Calculated properties

harmonic transition-state theory on r2SCAN+rVV10//rev-vdW-DF2 predicts that the reaction cyclo[C(CH3)(NCH3)N(CH3)SiH]* → SiHN(C(CH3)(NCH3))(CH3)* on Ni/Si-terminated NiSi(010) (axes b < a < c) (remark: the same calculation in rev-vdW-DF2 missed its lab check on barriers) has a log10 of the forward rate constant in s⁻¹ (200 °C) of 11.1, a log10 of the forward rate constant in s⁻¹ (300 °C) of 11.4, a log10 of the forward rate constant in s⁻¹ (400 °C) of 11.6 and a log10 of the backward rate constant in s⁻¹ (300 °C) of 5.9. PBEsol predicts that the band of the bend of OH bonded to Si (mixed with the Si-O stretch of OH bonded to Si; 2 modes per cell) at the reacting site before the step O-SiMe3* + GaMe3 → O-GaMe2* + SiMe4 (earlier: SiMe3(NMe2) binds at O-H and loses NMe2 as HNMe2) on (101)-oriented alpha-cristobalite SiO2 with 4.9 Q3 Si-OH surface sites per nm² (1.6 nm² supercell) (remark: not checked against measurements; rough, from few k-points) has an infrared intensity (per cell, summed over both in-plane directions) of 160 km/mol. optB88-vdW//rev-vdW-DF2 gives the reaction Al(CH3CH(CH2)CH3)(acac)* → Al(acac)* + CH3CH(CH2)CH3* on Al/Cu-terminated θ-CuAl2(101) (acac: acetylacetonate) (remark: the same calculation in rev-vdW-DF2 missed its lab check) an activation barrier from the adsorbed reactant of 1.11 eV. r2SCAN+rVV10 predicts that a C atom (bonded to 3 H and C; one of 2 alike) of intact adsorbed acetylacetone (enol) on bare, unpassivated (10-10) GaN (adsorbed at a surface density of 1.01 × 10¹⁴ per cm²) (remark: at best metastable, as a reacted form is lower) has a shortest bond length C-H of 1.09 Å, a longest bond length C-H of 1.10 Å, a bond length C-C of 1.52 Å and a height above the adsorbate-free surface's top heavy atom of 2.3 Å. PBEsol ΔSCF on r2SCAN geometries gives the F_i–Ti_Si center in 4H-silicon carbide (4H polytype, charge -1, on the Si site with 4 C at 1.89 to 1.90 Å, atom: Ti with 1 F at 1.92 Å and 4 C at 2.02 to 2.06 Å, part of the defect) (remark: such values missed their lab check, which had only other elements) a core-level Ti 2p binding-energy shift (relative to Ti on Si's site at charge 0) of -0.36 eV. binary-encounter-Bethe (BEB) theory on G0W0 levels//ωB97X-D3(BJ) predicts that gaseous Zr(MeCp)2(OMe) (name: methoxobis(methylcyclopentadienyl)zirconium) (remark: not checked against measurements) has a total electron-impact ionization cross section at 8 eV of 0.708 Å², a total electron-impact ionization cross section at 10 eV of 2.28 Å², a total electron-impact ionization cross section at 12 eV of 4.50 Å², a total electron-impact ionization cross section at 15 eV of 8.98 Å², a total electron-impact ionization cross section at 20 eV of 17.8 Å² and a total electron-impact ionization cross section at 30 eV of 30.1 Å². RPBE on r2SCAN geometries predicts that vacancy-mediated manganese diffusion in NbC (niobium monocarbide) (Fm-3m, no. 225) (C-site substitutional–vacancy pair, vacancy also on the C site) (remark: not checked against measurements; the ideal crystal is unstable in this method) has a solute-vacancy binding energy (positive if they attract) of 0.36 eV. r2SCAN predicts that Be migration by the vacancy mechanism in Ni2Si (Pnma) (on Ni's site, paired with a vacancy of Ni, axes b < a < c) (remark: this method missed its lab check) has an activation energy of diffusion at a fixed vacancy concentration of 1.09 eV. r2SCAN predicts that CoAl (cobalt aluminide) (Pm-3m, no. 221) (isotropic in-plane tensile strain, (111) orientation, out-of-plane lattice spacing optimized) (remark: not checked against measurements; run without spin, though a magnetic state lies lower at the highest stress) has an ideal biaxial strength (first peak of the true stress) of 37.2 GPa, an engineering biaxial strain at the peak stress of 20 % and a ratio of the ideal strength to the biaxial modulus of 0.079. r2SCAN-D4/SMD//B3LYP-D4 predicts that the wet-etch step in which HF2⁻, with NH4⁺ present, breaks the Si-Si bond of SiHF-Si on an edge of a ten-atom silicon cluster terminated by H (cluster model of the (100) Si face), in aqueous solution (3 additional explicit water molecules, 1 M preassociated etchant, associative pathway) (remark: this method missed its lab check; the change with temperature is unreliable) has a log10 of the Eyring rate per bond in s⁻¹ (80 °C, 1 mol/L of preassociated etchant) of 2.6. HSEsol gives Al on Si's site next to Al on Si's site in Si2N2O (Cmc21) (in its lowest form at each charge) (remark: the supercell may bias an open shell's anisotropy; not checked against measurements) a lowest principal value of the elastic dipole (positive if it expands the crystal) (charge 0) of 6.6 eV, a middle principal value of the elastic dipole (positive if it expands the crystal) (charge 0) of 12.1 eV and a highest principal value of the elastic dipole (positive if it expands the crystal) (charge 0) of 16.4 eV. RPBE//rev-vdW-DF2 predicts that MoF5 on the (110) surface of molybdenum precovered with 14.3 aluminum atoms per nm² (1.12 nm² surface supercell) (remark: the same calculation in rev-vdW-DF2 missed its lab check on clean surfaces; an adsorbed state may be short-lived; it may split as it lands) has an adsorption energy (negative if bound) of -2.11 eV and a change in adsorption energy from the clean surface (positive if weaker) of 0.51 eV.